DFT results

| Formula | Space group | Theory | Remark | Effective mass of electrons [m₀] |
|---|---|---|---|---|
| Pb3Zr2TiO9 | Amm2, orthorhombic | DFT (PBE) | doubtful | 1.92 |